crystal, symmetry, functional, calculated widest band gap in the vicinity of the Fermi level [eV], calculated energy separation between the highest filled and lowest empty states [eV], experimental value
As2Se3, C2/m, PBEsol, 0.562, 0.562, "As2Se3 (amorphous): optical gap = 1.8 eV (300 K, optical absorption)"
Zn2SSe, Pmc21, vdW-DF2, 1.340, 1.340, -